Simulation summary

compound, space group, method, remark, mean electron effective mass [m_e]
CSi₉, I-4, DFT (PBEsol), -, 0.26
CuY₃S₆, P-1, MGGAC, -, 1.43
Zn₄CdSeTe₄, R3m, r2SCAN meta-GGA, -, 0.13
GaKSSe, C2/m, r2SCAN meta-GGA, -, 0.96
cubic Rb₂TeBr₆, -, DFT (PBEsol), -, 0.36
SbSeO, I4/mmm, HSE06 hybrid DFT, doubtful, 0.27
TaTi₂ScO₈, I-4m2, r2SCAN meta-GGA, -, 1.05
GaBiAg₂Se₄, I-4, DFT (PBEsol), -, 0.38
Li3NbV2Co3Al3, Imm2, DFT (PBEsol), doubtful: the gap is so narrow that the bands may be inverted, 0.43
GaAlIn₃Sc₃N₈, P2/m, r2SCAN meta-GGA, -, 0.27
Ca4Zr3PbO12, Im-3m, HSE06 hybrid DFT, -, 0.36
SnMgNa₂Br₆, R3, vdW-DF, doubtful, 0.90
AlScPAs, P3m1, DFT-LDA, -, 0.70
NaCsPH, P3m1, DFT (PBEsol), -, 0.30
Zn₂Cd₃MgSe₆, P3m1, HSE06 hybrid DFT, -, 0.14
AgCd2AlTe4, I-42m, DFT-LDA, -, 0.07
Ca₂BaSb₂, P-3m1, WC, -, 0.51
BiAuSr₂O₆, C2/m, TASK, -, 2.48
Sr3Al2As3P, C2, r2SCAN meta-GGA, -, 0.70
MgBeSn2As4, I-4, r2SCAN meta-GGA, doubtful, 0.09
CaMgRa₂Se₄, P2/m, r2SCAN meta-GGA, doubtful, 0.44
Ga5Sb3Se3, Pmm2, HLE17, -, 0.09
BeMg3S4, Cm, r2SCAN meta-GGA, doubtful, 0.48
SrMn2NAs, Cmcm, r2SCAN meta-GGA, -, 0.94
Zn₂Cd₂SeTe₃, Cm, SOGGA, -, 0.06
HfPt3S6Se2, P3m1, HSE06+D3(BJ), -, 0.58
ordered Cs₀.₅Li₀.₅I, Immm, vdW-DF, -, 0.34
Cu₃PSe₄, I-42m, r2SCAN meta-GGA, doubtful: the gap is so narrow that the bands may be inverted, 0.35
Zn₂CdMgO₄, Pmm2, OFR2, -, 0.17
Cd₃MgS₂Te₂, Amm2, DFT (PBEsol), -, 0.11
KBaAs, F-43m, PBEsol+D3(BJ), -, 0.24
Sc₂LaO₄I, P4/mmm, HSE06 hybrid DFT, -, 0.70